Computed values

| crystal | symmetry | case | functional | result |
|---|---|---|---|---|
| Ge3SSeTe (010) | Cm, no. 8 | slab thickness = 6.0 Å | PBE | mean nearest-neighbour distance 2.484 angstrom; distance between the top and bottom atomic planes of the slab 4.182 angstrom; minimum nearest-neighbour distance 2.224 angstrom |
| CdZn2Te3 | P3m1 | (11-20) surface, 4.3 Å film | LDA | mean nearest-neighbour distance 2.567 angstrom; distance between the top and bottom atomic planes of the slab 2.949 angstrom; minimum nearest-neighbour distance 2.530 angstrom |
| AgAl3 | - | (11-20) film, about 10 Å thick, with Mg for the outermost Ag | PBEsol | mean nearest-neighbour distance 2.745 angstrom; thickness between the outermost atoms 8.940 angstrom; nearest-neighbor distance between a substituted site and the rest of the film 2.805 angstrom |
| VTaC2 (10-10) | R-3m, no. 166 | slab thickness = 3.5 Å | LDA | mean nearest-neighbour distance 2.018 angstrom; distance between the top and bottom atomic planes of the slab 2.173 angstrom; minimum nearest-neighbour distance 1.968 angstrom |
| BaSnS2 | P21/c | (010) surface, 11.9 Å film | LDA | mean nearest-neighbour distance 2.661 angstrom; distance between the top and bottom atomic planes of the slab 9.041 angstrom; minimum nearest-neighbour distance 2.495 angstrom |
| ordered AlAs0.5Sb0.5 (11-20) | R3m, no. 160 | slab thickness = 6.3 Å | PBEsol | mean nearest-neighbour distance 2.507 angstrom; distance between the top and bottom atomic planes of the slab 4.921 angstrom; minimum nearest-neighbour distance 2.434 angstrom |
| ordered CdS0.5Se0.5 (100) | Pmn21, no. 31 | slab thickness = 8.3 Å | LDA | mean nearest-neighbour distance 2.479 angstrom; distance between the top and bottom atomic planes of the slab 6.848 angstrom; minimum nearest-neighbour distance 2.425 angstrom |
| GaAl2As3 (11-20) | P3m1, no. 156 | slab thickness = 6.0 Å | PBEsol | mean nearest-neighbour distance 2.451 angstrom; distance between the top and bottom atomic planes of the slab 4.511 angstrom; minimum nearest-neighbour distance 2.434 angstrom |
| Ga3AlN4 | Cm | (010) surface, 6.4 Å film | PBE | mean nearest-neighbour distance 1.871 angstrom; distance between the top and bottom atomic planes of the slab 4.919 angstrom; minimum nearest-neighbour distance 1.800 angstrom |
| D03 Mg3La (110) | - | slab thickness = 7.9 Å | PBEsol | mean nearest-neighbour distance 3.145 angstrom; distance between the top and bottom atomic planes of the slab 5.487 angstrom; minimum nearest-neighbour distance 3.063 angstrom |
| ordered GaTe0.5Se0.5 (11-20) | R-3m, no. 166 | slab thickness = 4.0 Å | PBEsol | mean nearest-neighbour distance 2.598 angstrom; distance between the top and bottom atomic planes of the slab 2.821 angstrom; minimum nearest-neighbour distance 2.542 angstrom |
| CaSO4 (110) | F-43m, no. 216 | slab thickness = 12.0 Å | PBEsol | mean nearest-neighbour distance 1.610 angstrom; distance between the top and bottom atomic planes of the slab 7.471 angstrom; minimum nearest-neighbour distance 1.476 angstrom |